the Ca<sub>2</sub>CrNbO<sub>6</sub>(010) surface (P2<sub>1</sub>/c) (8.2-Å-thick slab) was studied in r2SCAN (remark: not the ground state), where its highest spin magnetic moment among all atomic sites equals 2.514 Bohr magnetons.

Within r²SCAN+rVV10, the (010) surface of Y6CoBr10 (P-1) (8.0 Å film) is found to have a highest spin magnetic moment among all atomic sites of 0.330 Bohr magnetons.

Within LDA, IrAu<sub>5</sub> (P-1) (remark: doubtful) is found to have a highest spin magnetic moment among all atomic sites of 0.000 Bohr magnetons.

the Cu<sub>3</sub>Nb<sub>2</sub>O<sub>8</sub>(001) surface (P-1) (11.5-Å-thick slab) was studied in HSE06 (remark: not the ground state), where its highest spin magnetic moment among all atomic sites equals 0.757 Bohr magnetons.

Within optB86b-vdW+U, the FrCrSe<sub>2</sub>(11-20) surface (R-3m) (3.9-Å-thick slab) is found to have a highest spin magnetic moment among all atomic sites of 3.525 Bohr magnetons.

Ca<sub>2</sub>FeSbO<sub>6</sub> (P2<sub>1</sub>/c) was studied in r2SCAN (remark: not the ground state), where its highest spin magnetic moment among all atomic sites equals 4.070 Bohr magnetons.

Within DSH, Ga substituting for Zn in Mg2HgZnTe4 (P-4m2) (1 in 4) is found to have a highest spin magnetic moment among all atomic sites of 0.222 Bohr magnetons.

Within vdW-DF-cx, H<sub>2</sub>CuFe<sub>2</sub>As<sub>2</sub>O<sub>10</sub> (P-1) (remark: not the ground state) is found to have a highest spin magnetic moment among all atomic sites of 4.009 Bohr magnetons.